{"formula": "monoclinic HfO₂", "case": "calcium–niobium defect pair (Ca(Hf)–Nb(Hf)), charge -2, spin 1/2, about C1 symmetry, nucleus: O with 3 Hf at 2.08 to 2.28 Å and 1 Nb at 2.27 Å, 2.27 Å from the atom with the most spin", "xc": "DD-PBE0 on HSE06 geometries", "¹⁷O Fermi contact term [MHz]": -0.32, "anisotropic part b of the ¹⁷O hyperfine interaction (A∥ = a_iso + 2b) [MHz]": -3.17, "net unpaired spin inside the atomic Voronoi polyhedron [electrons]": 0.030}
{"formula": "theta-Al₂O₃", "case": "fluorine–hydrogen defect pair (F(O)–Hᵢ), charge -1, spin 1/2, on the O site with 3 Al at a mean 1.83 Å, about C1 symmetry, nucleus: O with 3 Al at 1.78 to 1.85 Å, 3.37 Å from the atom with the most spin", "xc": "HSE06", "remark": "this charge is never the stable one", "¹⁷O Fermi contact term [MHz]": -79.1, "anisotropic part b of the ¹⁷O hyperfine interaction (A∥ = a_iso + 2b) [MHz]": -5.04, "electric quadrupole interaction constant eQV_zz/h of O-17 [MHz]": 3.08, "quadrupole asymmetry parameter": 0.12, "net unpaired spin inside the atomic Voronoi polyhedron [electrons]": 0.056, "site-projected net spin of s character (PAW sphere) [electrons]": 0.008}